In1 N4 P1 Zn2 (Pc) by HSE06 => V/N 12 Å3/atom